Calculated properties

crystal & space group & method & shortest nearest-neighbor distance [Å] \\
\hline
Y2Se3 & C2/c & hybrid DFT (HSE06) & 2.808 \\
Ca8Ga2Si & C2/m & DFT (r2SCAN) & 3.048 \\
Au$_{2}$GaTe$_{3}$ & No. 9 & DFT (r2SCAN) & 2.633 \\
AgTeI & No. 12 & DFT (r2SCAN) & 2.701 \\
Mg$_{3}$Pb$_{4}$Se$_{7}$ & No. 12 & hybrid DFT (HSE06) & 2.650 \\
CuCdAlTe$_{3}$ & No. 8 & hybrid DFT (HSE06) & 2.584 \\
CsAlSe2 & C2/c & hybrid DFT (HSE06) & 2.391 \\
Sc$_{5}$S$_{6}$ & No. 12 & DFT (r2SCAN) & 2.572 \\